Computed values

Ca3SnTe4 (P4/mmm) | DFT (r2SCAN) | crystallographic density D_x 4.77 g/cm³ | signed distance to the hull of all other phases (positive above) 11 meV per atom | E_coh 3.82 eV/atom
AgCd2AlTe4 (I-4, tetragonal) | DFT (r2SCAN) | crystallographic density D_x 5.49 g/cm³ | signed distance to the hull of all other phases (positive above) 6 meV per atom | E_coh 2.71 eV/atom